Computed values

With r2SCAN, we obtain for ReWAgCaO8 (No. 13) a bulk modulus B of 65 GPa.
Calculations on Mg2HgZnSb4 (Pc) with r2SCAN yield a bulk modulus B of 45 GPa.
Calculations on PdK2P2 (No. 63) with r²SCAN+rVV10 yield a bulk modulus B of 28 GPa.
With r2SCAN, we obtain for Ir2VTaGe2 (No. 115) a bulk modulus B of 208 GPa.